Compound & Symmetry & Functional & Calculated energy gap [eV] \\
\hline
Ba2YbWO6 & P-1, no. 2 & hybrid DFT (HSE06) & 0.64 \\